{"formula": "orthorhombic MgZn2S3", "sg": "Cmc2_1", "xc": "r²SCAN", "formation energy per atom [eV/atom]": -1.20}
{"formula": "Ba2LuOsO6", "sg": "Fm-3m", "xc": "r²SCAN", "formation energy per atom [eV/atom]": -2.78}
{"formula": "trigonal LiSrVF6", "sg": "P-31c", "xc": "r2SCAN+U", "formation energy per atom [eV/atom]": -3.56}
{"formula": "Sr2SeI2", "sg": "P-3m1", "xc": "vdW-DF3-opt2", "formation energy per atom [eV/atom]": -1.88}
{"formula": "monoclinic PdCrCl6", "sg": "C2/m", "xc": "r2SCAN+U+rVV10", "formation energy per atom [eV/atom]": -0.99}
{"formula": "orthorhombic Na2Au2Si", "sg": "Fdd2", "xc": "r²SCAN", "formation energy per atom [eV/atom]": -0.35}
{"formula": "orthorhombic Lu2CuTiO6", "sg": "Pmc2_1", "xc": "r2SCAN+U", "formation energy per atom [eV/atom]": -3.14}
{"formula": "Zn(OH)2·3H2O", "sg": "P1", "xc": "r²SCAN", "formation energy per atom [eV/atom]": -1.10}
{"formula": "cubic LuNi4Cd", "sg": "F-43m", "xc": "GGA-PBE", "formation energy per atom [eV/atom]": -0.36}
{"formula": "orthorhombic K3Ni2O4", "sg": "Cmcm", "xc": "r²SCAN", "formation energy per atom [eV/atom]": -1.40}
{"formula": "tetragonal BaLaCuFeO5", "sg": "P4mm", "xc": "r2SCAN+U", "formation energy per atom [eV/atom]": -2.45}
{"formula": "trigonal Na3Sb3O8", "sg": "P-3", "xc": "r²SCAN", "formation energy per atom [eV/atom]": -1.45}
{"formula": "orthorhombic Co2V2O7", "sg": "Fdd2", "xc": "r2SCAN+U", "formation energy per atom [eV/atom]": -1.99}
{"formula": "trigonal BaPbTeO6", "sg": "P312", "xc": "r²SCAN", "formation energy per atom [eV/atom]": -1.65}
{"formula": "rhombohedral Ba2ThSnO6", "sg": "R-3", "xc": "HSEsol", "formation energy per atom [eV/atom]": -2.95}
{"formula": "tetragonal Tl2GdInTe4", "sg": "I-42m", "xc": "r2SCAN+rVV10", "formation energy per atom [eV/atom]": -0.75}
{"formula": "tetragonal TiFeBe2Ge", "sg": "I4/mmm", "xc": "r²SCAN", "formation energy per atom [eV/atom]": -0.29}
{"formula": "AuScO2", "sg": "R-3m", "xc": "r²SCAN", "formation energy per atom [eV/atom]": -2.43}
{"formula": "Nb3NiB4", "sg": "Pmmm", "xc": "GGA-PBE", "formation energy per atom [eV/atom]": -0.69}
{"formula": "monoclinic Mn3Ge2O8", "sg": "C2", "xc": "r2SCAN+U", "formation energy per atom [eV/atom]": -1.97}
{"formula": "LiBeBO3", "sg": "Cc", "xc": "r²SCAN", "formation energy per atom [eV/atom]": -2.70}
{"formula": "tetragonal CsRhSb", "sg": "P4/nmm", "xc": "GGA-PBE", "formation energy per atom [eV/atom]": -0.41}
{"formula": "tetragonal Li2BaTa2O7", "sg": "I4/mmm", "xc": "r²SCAN", "formation energy per atom [eV/atom]": -3.03}
{"formula": "Si(OH)4", "sg": "I41/a", "xc": "r2SCAN+rVV10", "formation energy per atom [eV/atom]": -1.69, "observed": "Si(OH)4 (phase not stated): formation enthalpy -1481.1 kJ/mol (298 K)"}
{"formula": "Fe3Al10", "sg": "P63/mmc", "case": "no spin", "xc": "r²SCAN", "formation energy per atom [eV/atom]": -0.18}
{"formula": "rhombohedral Ni(OH)Cl", "sg": "R3m", "xc": "GGA-PBE", "formation energy per atom [eV/atom]": -0.78}
{"formula": "rhombohedral NaH3F4", "sg": "R-3", "xc": "r2SCAN+rVV10", "formation energy per atom [eV/atom]": -2.07}
{"formula": "tetragonal MnAlSi", "sg": "P4/mmm", "xc": "GGA-PBE", "formation energy per atom [eV/atom]": -0.32}
{"formula": "monoclinic Rb2AgH3", "sg": "P2_1/c", "xc": "r²SCAN", "formation energy per atom [eV/atom]": -0.17}
{"formula": "Tm3NiGe4", "sg": "P-62c", "xc": "GGA-PBE", "formation energy per atom [eV/atom]": -0.69}
{"formula": "cubic CsMgVO4", "sg": "F-43m", "xc": "r²SCAN", "formation energy per atom [eV/atom]": -2.67}
{"formula": "KAg3TiS4", "sg": "P-43m", "xc": "r2SCAN+rVV10", "formation energy per atom [eV/atom]": -0.84}